Simulation summary

r2SCAN+rVV10 predicts that an individual Ir ad-atom on Ir(111) whose topmost layer has one in four atoms replaced by Si (remark: not checked against measurements; probably depends on the cell's size; the program warned about an electronic state; the added element's arrangement is assumed) has an adatom–substrate atom exchange barrier of 0.273 eV. DFT-PBEsol gives disorder due to antisite defects in VSi₂ in P6₂22, #180 (long-range order parameter 0.90, where 1 is ordered and 0 random) an rms displacement u_rms of atoms from their lattice sites of 0.09 angstrom and a largest principal strain against the perfect crystal at equal volume (in any cell, uncertain by up to 2 points) of 0.7 %. TASK predicts that interstitial H in the Si₃N₄/Si(001) interface region (2.1 Å into the Si from interface 1, bonded to 1 Si at charge +1, bonded to 1 Si at charge -1) (remark: one site in one model; its depth differs with its charge; the same calculation in HSE06 missed its lab check) has a +1/0 trap level above the silicon valence band edge of 0.26 eV. scalar-relativistic r2SCAN predicts that an isolated system of one neutral magnesium atom and one neutral thallium atom (lowest electronic state found, spin-unrestricted) has a difference between the numbers of majority- and minority-spin electrons at 1.2 Å of 3, a difference between the numbers of majority- and minority-spin electrons at 1.3 Å of 3, a difference between the numbers of majority- and minority-spin electrons at 1.4 Å of 3, a difference between the numbers of majority- and minority-spin electrons at 1.5 Å of 3, a difference between the numbers of majority- and minority-spin electrons at 1.6 Å of 3 and a difference between the numbers of majority- and minority-spin electrons at 1.8 Å of 3. DFT (r2SCAN) gives a Ga atom (with a share of the trapped electrons; neighbours O at 1.97, 1.97 and 1.98 Å; H at 1.88 Å; nearest metal Zn at 2.37 Å; 1.82 Å from the defect) at an O vacancy holding one H (charge -1; as H on metal; the missing O was bonded to 2 Ga and 1 Zn; nearest metals Ga at 1.8 Å, Zn at 2.0 Å, Ga at 2.4 Å, Zn at 2.5 Å and Zn at 3.1 Å) in a-In–Ga–Zn–O with cation ratio In:Ga:Zn = 1:3:6 (remark: a learned potential made the glass; it may ionize in a larger cell; metals trap two of the electrons, and in HSE06 such forms are almost never as stable as charge +1) a defect-induced increase in the s-electron population of the atom's sphere of 0.10. hybrid DFT (HSE06) gives hydrogen interstitial defect in a-Ga-Zn-O, Ga/Zn = 2/1 (168-atom sample no. 1, Fermi level at the conduction band minimum, against ½H2) (remark: a learned potential made the glass; the activation energy is too high, to judge by measurements) an E_form,min + E_mig (long-range), charge +1 of 1.15 eV. ωB97M-V//ωB97X-D3(BJ) predicts that the gas-phase dissociation Sn(OtBu)⁻ → Sn + OtBu⁻ (remark: not checked against measurements; an atom's spin-orbit lowering may be too small) has an energy change on dissociation at 0 K of 2.31 eV. r2SCAN+rVV10 predicts that MoF6 adsorbed on a full inhibitor layer of butanethiol (bound by BuSH → C4H9* + S* + ½ H2; 2.7 per nm²), less one molecule per cell, on clean W(110) surface (1.48 nm² cell) (remark: not checked against measurements) has an E_ads of the molecule (negative = bound) of -3.51 eV. scalar-relativistic r2SCAN predicts that an isolated system of one neutral sodium atom and one neutral rhodium atom (lowest electronic state found) has an energy spacing of the two most stable electronic configurations identified at an interatomic distance of 2.2 Å of 0.22 eV and an energy spacing of the two most stable electronic configurations identified at an interatomic distance of 2.4 Å of 0.17 eV. r2SCAN on HSE06 geometries gives a vacancy on the tin sublattice (V_Sn) in rutile SnO₂ (charge -3, spin 1/2, about C1 symmetry, nucleus: O with 2 Sn at 2.06 to 2.10 Å, with the most spin) (remark: in a test radical the isotropic part was over 25% off the all-electron value) a ¹⁷O hyperfine coupling (Axx + Ayy + Azz)/3 of -99.9 MHz and an electron–nuclear dipolar coupling constant T for ¹⁷O (A∥ = A_iso + 2T) of -124 MHz. optB88-vdW//r2SCAN+rVV10 gives bis(ethylcyclopentadienyl)ruthenium adsorbed on a full inhibitor layer of pyridine (bound by pyridine + H* → C5H6N*; 1.4 per nm²), less one molecule per cell, on a-TiO₂ with an OH site density of 4.1 sites/nm² (1.46 nm² cell) (remark: not checked against measurements; one patch of a glass that a learned potential made) an E_ads of the molecule (negative = bound) of -1.14 eV. optB88-vdW//r2SCAN+rVV10 predicts that the reaction Ru(tmm)(CO)3 → Ru(tmm)(CO)2* + CO (Ru(tmm)(CO)3 = tricarbonyl(trimethylenemethane)ruthenium) at a full inhibitor layer of HCOOH (bound by HCOOH + NH2* → CHO2* + NH3; 4.3 per nm²), less one molecule per cell, on amorphous Si3N4 with 4.3 NH2 and 4.3 NH per nm² (1.16 nm² cell) (remark: not checked against measurements; an unconfirmed saddle; its edge-sharing tetrahedra may be unusually reactive; one patch of a glass that a learned potential made; the slab has a lower form) has a ΔETS (vs. separated reactants) of 0.77 eV, a ΔE‡ (from the adsorbed state) of 1.56 eV and an ETS(inhibited) − ETS(uninhibited), each at its best site of 0.06 eV. DFT (LDA) gives tetragonal (P42/nmc) Hf0.5Zr0.5O2 with Cd on 3.12% of the cation sites and compensating vacancies on 1.56% of the O sites (stress-free, one quasi-random Zr16Hf15CdO63 cell) (remark: not checked against measurements) a smallest of the three pseudocubic lattice parameters of 5.025 angstrom, a middle pseudocubic lattice parameter of 5.025 angstrom and a longest cell edge in the pseudocubic setting of 5.103 angstrom. r2SCAN+rVV10 predicts that Sn-doped polar orthorhombic ZrO₂ (Pca2₁) with Sn on 3.12% of cation sites (stress-free, one quasi-random Zr31SnO64 cell) has a cell volume per cation of 33.89 Å³ and a mean anion polar displacement (fluorite reference) of 0.284 angstrom. binary-encounter-Bethe (BEB) theory on Hartree-Fock orbitals with an ωB97M-V threshold predicts that gaseous SiF4(PMe3) (name: tetrafluoro(trimethylphosphine)silicon) (remark: not checked against measurements) has a total electron-impact ionization cross section at the peak of 16.4 Å² and an E(σ_max) for electron-impact ionization of 92 eV. RPBE//r2SCAN+rVV10 gives the etch reaction GaF3(s) + TMEDA(g) → GaF3(TMEDA)(g) (TMEDA = tetramethylethylenediamine) of bulk GaF3 in R-3c (remark: only r2SCAN+rVV10 has a lab check's verdict) a total reaction energy per atom removed of -0.15 eV.